Computed values

## Ce6PaO12 (R-3)
DFT (r2SCAN) results
remark: without scattering by electrons or spins; metallic, and in good metals electrons carry most of the heat; the lattice part leaves out scattering by electrons, so may be too high
lattice thermal conductivity along a at 300 K by the Boltzmann equation in r2SCAN: 4.70 W/(m K)
lattice thermal conductivity along b at 300 K by the Boltzmann equation in r2SCAN: 4.70 W/(m K)
lattice thermal conductivity along c at 300 K by the Boltzmann equation in r2SCAN: 5.46 W/(m K)
mean lattice thermal conductivity with one isotope of each element at 300 K by the Boltzmann equation in r2SCAN: 4.96 W/(m K)
lattice thermal conductivity in its best direction at 300 K by the Boltzmann equation in r2SCAN: 5.46 W/(m K)

## Cu<sub>3</sub>ScS<sub>3</sub> (R-3)
HSE06, of the electrons alone, at long wavelengths results
birefringence: 0.179
refractive index: 2.866

## Au3Cd5 (I4/mcm), element: Au
PBEsol, harmonic results
root-mean-square displacement of Au along one axis at 298 K by PBEsol: 0.126 Å

## FeV(PO<sub>4</sub>)<sub>2</sub>F<sub>2</sub> (P-1)
r²SCAN+U results
formation energy: -2.37 eV per atom

## CaHoV<sub>2</sub>O<sub>6</sub> (P2<sub>1</sub>)
r²SCAN+U results
remark: 4f moments left out; the magnetic order is undecided
net magnetic moment: 0.30 μB per atom

## Li<sub>2</sub>LaNb<sub>2</sub>O<sub>7</sub> (I4/mmm), (103) surface
DFT (r2SCAN) results
surface energy: 1.04 J/m²

## CeHg<sub>2</sub>Bi (P4/mmm)
DFT (r2SCAN) results
remark: the magnetic order is undecided
net magnetic moment: 0.00 μB per atom

## ZnAlON (Pmc21)
hybrid DFT (HSE06) results
lattice thermal conductivity along a at 300 K by the Boltzmann equation in HSE06: 30.04 W/(m K)
lattice thermal conductivity along b at 300 K by the Boltzmann equation in HSE06: 23.12 W/(m K)
lattice thermal conductivity along c at 300 K by the Boltzmann equation in HSE06: 26.74 W/(m K)
free path beyond which half of the heat is carried at 300 K by the Boltzmann equation in HSE06: 179.5 nm
mean lattice thermal conductivity with one isotope of each element at 300 K by the Boltzmann equation in HSE06: 27.61 W/(m K)
share of the heat-carrying phonons' scattering that is by four-phonon collisions at 300 K by the Boltzmann equation in HSE06: 7.5 %

## Ba<sub>3</sub>SrCa<sub>2</sub>W<sub>2</sub>O<sub>12</sub> (P1), (01-1) surface
r²SCAN+rVV10 results
surface energy: 1.23 J/m²

## Cu<sub>2</sub>AlBSe<sub>4</sub> (I-4), gap: own, wavelength: 589, thickness: 500
r²SCAN with independent particles and r²SCANh's gap, where absorption reaches 1 per μm results
photon energy at which absorption reaches 1 per μm: 2.74 eV

## Bi<sub>2</sub>OSe<sub>2</sub> (P4/nmm), temperature: 900, bands: hse06, carriers: holes, doping: 19
perturbation theory (r²SCAN) results
electronic permittivity, as AMSET was given it: 16.7

## marcasite-type RuTe2 (Pnnm), (110) surface
DFT (r2SCAN) results
surface energy: 1.15 J/m²